- isolated In atom on defective free-standing ML GaSe (one V_Se, upper face), activated state for permeation through the membrane: r2SCAN+rVV10 deformation energy, E_def, of the 2D sheet 3.75 eV
- Sn adatom on free-standing O-doped 1H-TaS2 monolayer (one upper-face S replaced by O), activated state for permeation through the membrane: rev-vdW-DF2 deformation energy, E_def, of the 2D sheet 5.58 eV
- one W atom on free-standing monolayer 1T-TiS2 with one S vacancy in the upper face, at the transition state for passing through: r2SCAN+rVV10 (remark: a lower path may be missing; the highest hop lies on one face, not in the crossing) deformation energy, E_def, of the 2D sheet 1.63 eV
- single Ni atom on free-standing graphene with a six-atom vacancy (one ring removed) whose 6 edge atoms are substituted by O, activated state for permeation through the membrane: r2SCAN+rVV10 (remark: the saddle is unconfirmed) deformation energy, E_def, of the 2D sheet 0.10 eV
- one Na atom on free-standing monolayer 1H-MoS2 with a vacancy of one Mo and three of its S neighbours (cut from the upper face), at the transition state for passing through: r2SCAN+rVV10 deformation energy, E_def, of the 2D sheet 1.44 eV
- one Sr atom on a perfect, vacancy-free 1H-MoTe2 ML sheet (freestanding), activated state for permeation through the membrane: r2SCAN+rVV10 deformation energy, E_def, of the 2D sheet 5.38 eV
- one Ga atom on free-standing monolayer 1H-MoS2 with two neighbouring S vacancies in the upper face, at the transition state for passing through: r2SCAN+rVV10 deformation energy, E_def, of the 2D sheet 4.98 eV
- single Ag atom on freestanding h-BN monolayer with a 21.8° tilt grain boundary of pentagon-heptagon (5-7) pairs containing N-N bonds, activated state for permeation through the membrane: r2SCAN+rVV10 deformation energy, E_def, of the 2D sheet 8.28 eV
- single Nb atom on freestanding monolayer 1H-MoS2 with one Mo and three adjacent S atoms removed from the upper face, activated state for permeation through the membrane: r2SCAN+rVV10 deformation energy, E_def, of the 2D sheet 0.96 eV
- one Rh atom on a free-standing trigonal-prismatic (1H) MoTe2 monolayer missing one Te atom from its upper face, activated state for permeation through the membrane: r2SCAN+rVV10 deformation energy, E_def, of the 2D sheet 2.42 eV
- Al adatom on a free-standing 1H-MoS2 monolayer with a single top-side S vacancy, biaxially stretched by 2%, activated state for permeation through the membrane: r2SCAN+rVV10 deformation energy, E_def, of the 2D sheet 5.34 eV
- Li single atom + V_S(top) + V_S(bottom), nearest pair, in free-standing 1T-PtS2 monolayer, activated state for permeation through the membrane: r2SCAN+rVV10 deformation energy, E_def, of the 2D sheet 2.01 eV
- Zr/1T-SnS2 monolayer with one upper-face S monovacancy (one Zr atom, no substrate), activated state for permeation through the membrane: r2SCAN+rVV10 (remark: the highest hop lies on one face, not in the crossing) deformation energy, E_def, of the 2D sheet 2.41 eV
- single Y atom on suspended h-BN monolayer with a tetravacancy centred on one N whose 6 edge atoms are substituted by O, activated state for permeation through the membrane: r2SCAN+rVV10 deformation energy, E_def, of the 2D sheet 2.08 eV
- one Sn atom on free-standing pristine monolayer GaSe, at the transition state for passing through: r2SCAN+rVV10 deformation energy, E_def, of the 2D sheet 3.52 eV
- lone potassium atom on a free-standing one-layer 1H-TaS2 membrane with one vacant S column (two S atoms missing), activated state for permeation through the membrane: rev-vdW-DF2 deformation energy, E_def, of the 2D sheet 2.95 eV